{"formula": "(101) face of α-cristobalite (SiO₂) bearing 4.9 single silanols (≡Si–OH) per square nanometre", "case": "reaction O-Si(SiCl3)Cl2* + tBuOH → O-Si(SiCl3)Cl(OtBu)* + HCl (co-reactant's ligand exchange; following O-H* + Si2Cl6 → O-Si(SiCl3)Cl2* + HCl; the grafted Si is bonded to one O of the surface; SiCl3 = trichlorosilyl), 1.63 nm² cell", "xc": "transition-state theory on rev-vdW-DF2//r²SCAN+rVV10", "remark": "r2SCAN+rVV10 missed its lab check on barriers; a higher saddle may lie on the way", "log10 of the rate constant of crossing the barrier in s⁻¹ (from the adsorbed state, 100 °C)": 3.4, "log10 of the rate constant of crossing the barrier in s⁻¹ (from the adsorbed state, 200 °C)": 5.3, "log10 of the rate constant of crossing the barrier in s⁻¹ (from the adsorbed state, 300 °C)": 6.5, "log10 of the rate constant of crossing the barrier in s⁻¹ (from the adsorbed state, 400 °C)": 7.4}
{"formula": "I-terminated Si(100)-(2×1) (one I per dimer atom)", "case": "etch step (*Si)2(*SiI)SiI + H2O(g) + H2O(g) → (*Si)2(*SiI)Si(OH) + HI(g) + H2O(g) (H2O replacing I, with a second H2O as the proton's relay), 1.18 nm² cell", "xc": "transition-state theory on rev-vdW-DF2//r²SCAN+rVV10", "remark": "r2SCAN+rVV10 missed its lab check on barriers; a higher saddle may lie on the way; includes the strain of a crowded layer", "log10 of the rate constant of crossing the barrier in s⁻¹ (from the adsorbed state, 25 °C)": -7.2, "log10 of the rate constant of crossing the barrier in s⁻¹ (from the adsorbed state, 250 °C)": -0.8, "log10 of the rate constant of crossing the barrier in s⁻¹ (from the adsorbed state, 600 °C)": 2.5}